| Crystal | Symmetry | Functional | Volume per atom [A^3/atom] |
|---|---|---|---|
| Ba2Mg3Si4 | C2/m | r2SCAN | 24.9 |